Si(111), with one Cl on each top Si atom, then modified (Cl replaced by F: 2.6 per nm²), recoil ejection of SiF from the surface, kick along the outward normal to the group SiF as a whole, which has 3 Si-Si bonds to the surface and whose Si lies 2.06 Å below the highest atom, 1.15 nm² cell at 0 K
functional: r2SCAN molecular dynamics
remark: not checked against measurements
estimated outward kinetic energy of the ejected SiF after a recoil of 7.731 eV: 0.41 eV
estimated outward kinetic energy of the ejected SiF after a recoil of 8.952 eV: 1.76 eV